Pb₃Sn₂S₂Se₃(112̄0) [R3m], 6.3 Å thick layer by HSE06 (remark: doubtful: the cells may differ in a second way, such as a distortion that only some of them made, so their differences needn't come from the stated change) → ionization potential 4.62 eV
CoTeS₂ [R3̄m], neutral Co vacancy (V_{Co}), 28-atom simulation cell, with respect to the elemental phases by r2SCAN → defect formation energy 1.88 eV
wolframite indium tantalate, Pt-for-Ta substitution (Pt_{Ta}), 1 out of 4 by PBEsol → total spin moment ms of the cell 1 μB, maximum spin magnetic moment on a single atom 0.306 μB
PdCuAl₂ [P4/mmm], Pt-for-Cu substitution (Pt_{Cu}), 1 out of 8 by r²SCAN+rVV10 → density of states within about 0.4 eV of the Fermi energy 0.206 states/eV per atom
Ti4Ni7AgAl4 [P-43m] by SevenNet-0 (machine-learned potential) → maximum phonon frequency at Γ (simulation cell) 322.9 1/cm, mixing enthalpy with respect to Fm3̄m TiAg₂Al and Fm3̄m TiNi₂Al 24.34 meV atom⁻¹
TiS2, Bi substituting for Ti in a sheet, 1 in 12 by rev-vdW-DF2 → workfunction 6.27 eV
Cs₂PdTe₂ [Immm] by PET-OMAD-S (machine-learned potential) → bulk modulus B 21 GPa
Pt2Cu [Pnma], (001) surface, 8.1 Å film by PBEsol → density of states within about 0.2 eV of the Fermi energy 1.056 states/eV per atom
BaPdZn₂(112̄0) [R3m], 4.4 Å thick layer by PBEsol → density of states within about 0.2 eV of the Fermi energy 0.604 states/eV per atom
Sc3InS6 [R3] by PBEsol → bulk modulus B 85 GPa
Zn₄Ge₄Te₃Se [P3m1] by PBEsol → calculated electronic band gap 0.00 eV
zinc-blende MgSe [F-43m], Re substituting for Mg, 1 in 27 by WC (remark: doubtful: the moment doesn't fit the electron count, so bands are partly filled on this k-mesh) → calculated widest gap in the density of states around EF 1.916 eV, calculated ε(lowest unoccupied) − ε(highest occupied) 0.000 eV [expt.: undoped MgSe (zinc blende, F-43m): band gap = 4.05 eV (300 K)]
Laves phase Mg₂Cu₃Si by MACE-MPA-0 (machine-learned potential) → E_form -0.23 eV/atom
Au₂Zn₂Al, slab cut parallel to the (010) plane, approximately 14 Å thick, indexed in the ordered unit cell, with Pd on the outermost Au sites by PBEsol (remark: doubtful: the cells may differ in a second way, such as a distortion that only some of them made, so their differences needn't come from the stated change) → mean nearest-neighbor separation 2.568 Å, thickness t measured between outermost atomic centres 11.91 Å, dNN between a substituted site and the rest of the film 2.483 Å
Fe2Co [I4/mmm] by r2SCAN → unit-cell edge length a 2.830 Å, lattice parameter c 8.626 Å, ρ 8.203 g/cm^3, mean nearest-neighbor separation 2.447 Å, minimum atomic pair distance r_min 2.447 Å
Hf₃Pt₂PdZnIn₂ [Amm2] by PBEsol → density of states within about 0.2 eV of the Fermi energy 0.292 states/eV per atom, G_VRH 71.29 GPa, E_Hill 185.7 GPa, VRH Poisson's ratio 0.302, polycrystalline longitudinal sound velocity 4.304 km/s, transverse sound velocity vt of the polycrystalline aggregate 2.291 km/s